Calculated properties

r2SCAN+rVV10 gives hexagonal Ge1 Mg1 Te2 [P63mc] a density of 4.592 g/cc, a ⟨dNN⟩ of 2.793 angstrom, an a of 4.296 angstrom, a c-axis lattice parameter of 15.93 angstrom and a first-shell ⟨d⟩ at the Te site of 2.805 angstrom.
HSE06 gives low-temperature orthorhombic NaCN [Pmmn] a calculated direct band gap of 7.087 eV.
r2SCAN gives Al2PAs [P3m1] (+3% uniaxial strain along [0001]) a calculated direct band gap of 2.614 eV.
HSE06 predicts that tetragonal Cu2 Sc3 Zn1 [P4/mmm] (+1% strain along the [110] axis, no transverse cell relaxation) has a calculated band gap of 0.0 eV.
PBEsol gives MgAl2S4 [P-42m] a max. Γ phonon freq. (computed cell) of 485.0 cm^-1.
r2SCAN gives tetragonal Mg3 S5 Zn2 [I-4m2] (remark: doubtful: two programs disagree under PBEsol) a lowest ω_opt(Γ) (< 0 if imaginary) of 61.98 cm^-1 and a linear birefringence (e-ray index minus o-ray index) of -0.031.
r2SCAN predicts that rhombohedral F6 Fe1 Pb1 [R-3] (remark: without LO-TO splitting) has a top zone-centre optical mode of 444 cm^-1.
PET-OMAD-S (machine-learned potential) gives orthorhombic Na2 P2 Pt1 [Cmcm] a G_VRH of 10.74 GPa, an E_Hill of 28.63 GPa, a Voigt-Reuss-Hill Poisson ratio ν_VRH of 0.333, a polycrystalline longitudinal sound velocity of 2.980 km/s, a S-wave velocity of the polycrystalline material of 1.490 km/s and a Debye temperature (elastic) of 180.9 K.
PET-OMAD-S (machine-learned potential) predicts that trigonal Hf1 P3 Y2 [P-3m1] has a cell volume per atom of 20 Å³ per atom.
PET-MAD-S 1.6 (machine-learned potential) gives Cs4AuHCl2 [P2/m] (+1.5% uniaxial strain along [010]) (remark: without LO-TO splitting) a top zone-centre optical mode of 424 cm^-1.
r2SCAN gives tetragonal Co2 Ni1 Ru1 Si8 [P4/mmm] (biaxially strained by +1% in the (001) plane) an a of 5.399 angstrom, a c-axis lattice parameter of 5.454 angstrom, a density of 5.247 g/cc, a ⟨dNN⟩ of 2.323 angstrom, a shortest Ni–neighbor distance in the first coordination shell of 2.355 angstrom and a distance from Ni to its farthest first-shell neighbor of 2.355 angstrom.
r2SCAN predicts that CdSiAsP [I212121] has a cell volume per atom of 23 Å³ per atom.
M06-SX predicts that BaMnSn [P4/nmm] has a maximum spin magnetic moment on a single atom of 4.444 Bohr magnetons.
r2SCAN gives orthorhombic Cs1 O1 [Cmce] a mean high-frequency relative permittivity of 3.034 and a directionally averaged long-wavelength refractive index of 1.742.
r2SCAN predicts that tetragonal Be2 S1 Te1 [I-42d] (remark: doubtful) has an electron band mass of 0.34 m_e.
HSE06 gives cubic Mn1 Pt1 Rh1 Zn1 [F-43m] an E_form of -0.7 eV atom⁻¹.